Computed values

* GdOBr (P4/nmm): SevenNet-0 (machine-learned potential) ΔH$_f$ -2.11 eV atom⁻¹
* Zr$_2$NiAl$_8$ (P4/mmm): MACE-MPA-0 (machine-learned potential) ΔH$_f$ -0.49 eV atom⁻¹
* Cu$_2$CdSiSe$_2$Te$_2$ (Fmm2): PBEsol ΔH$_f$ -0.23 eV atom⁻¹
* YCuZn$_5$ (P4/mmm): HSE06 ΔH$_f$ -0.16 eV atom⁻¹
* Nb$_2$W$_2$C$_3$ (Imm2): LDA (remark: doubtful: it includes the strain energy of another functional's geometry) ΔH$_f$ -0.28 eV atom⁻¹
* TaNb$_2$N (Cmmm): MS1 ΔH$_f$ -0.53 eV atom⁻¹
* Ta$_6$Zn$_2$GaAl$_3$ (C2): LDA (remark: doubtful: it includes the strain energy of another functional's geometry) ΔH$_f$ -0.14 eV atom⁻¹
* CsScTe$_2$ (P6$_3$/mmc): LDA ΔH$_f$ -1.29 eV atom⁻¹
* MgYNO (Pmc2$_1$): r2SCAN+D3(BJ)-ATM ΔH$_f$ -2.33 eV atom⁻¹
* W$_4$Rh (I4/mmm): PBEsol ΔH$_f$ 0.18 eV atom⁻¹
* Be2SrAs2 (P-3m1): PBEsol ΔH$_f$ -0.60 eV atom⁻¹
* YAsO$_3$ (R3m): SevenNet-0+D3(BJ) (machine-learned potential) ΔH$_f$ -2.44 eV atom⁻¹
* Mg$_2$NiCu$_3$ (R$\bar{3}$m): r2SCAN ΔH$_f$ -0.14 eV atom⁻¹
* Na4BaP2 (R-3m): WC ΔH$_f$ -0.52 eV atom⁻¹
* AsSBr (P2$_1$/m): r2SCAN+D4 ΔH$_f$ -0.40 eV atom⁻¹
* CaPtN (P4$_2$/mmc): SevenNet-l3i5 (machine-learned potential) ΔH$_f$ -0.75 eV atom⁻¹